formula & system & method & remark & result \\
\hline
M-phase (P21/c) ZrO2 (011) film with 5 layers of metal ions and vacuum on both sides & bare & one-shot HSE06 on r²SCAN+rVV10 orbitals and geometries & not checked against measurements; the k-mesh can miss a band edge & electron affinity (from the bulk band edge, face with the higher vacuum level) 2.14 eV; electron affinity (from the bulk band edge, face with the lower vacuum level) 1.75 eV \\
substrate-free HfO2 film 8 cation layers thick, cut parallel to the (100) plane of the tetragonal P42/nmc crystal & indexed on a 3.6 × 3.6 × 5.2 Å cell, with 1 NH3 taken up on each face per 37 Å² cell & one-shot HSE06 on r²SCAN+rVV10 orbitals and geometries & not checked against measurements; it may have no barrier to the lower form; sensitive to the arrangement of H; only metastable; the k-mesh can miss a band edge & electron affinity (from the bulk band edge, mean of both faces) 0.65 eV \\
Pca2_1 Hf0.5Zr0.5O2 (111) slab in vacuum (5 cation layers) & polar axis c, Hf and Zr in alternate planes, at -1.5% biaxial strain, with 1 × (OH⁻ added on the positive face and H⁺ added on the negative face) per 44 Å² cell & one-shot HSE06 on r²SCAN+rVV10 orbitals and geometries & not checked against measurements; sensitive to the arrangement of H; the k-mesh can miss a band edge & electron affinity (from the bulk band edge, polarization's positive face) 1.88 eV; electron affinity (from the bulk band edge, polarization's negative face) 1.47 eV \\